Calculated properties

HfSiO₄ (space group I4₁/amd), pair made of silicon on the hafnium site and silicon on the hafnium site, charge +3, spin 3/2, about C1 symmetry, nucleus: O with 1 Si at 1.68 Å and 1 Hf at 2.18 Å, 2.82 Å from the atom with the most spin by r²SCAN on HSE06 geometries => ¹⁷O quadrupolar coupling constant CQ -11.8 MHz, spin-up minus spin-down electron count in the atom's Voronoi cell 0.734 electrons